Simulation summary

formula & space group & method & magnitude of C$_{Q}$(V) [MHz] & position of the highest-frequency peak in the vanadium NQR spectrum [MHz] & electric field gradient V$_{zz}$ at Fe [×10²¹ V/m²] & EFG asymmetry parameter η at the Fe site \\
\hline
Nb$_{2}$VFe & P4/mmm & r2SCAN meta-GGA & 3.27 & 0.700 & -2.82 & 0.00 \\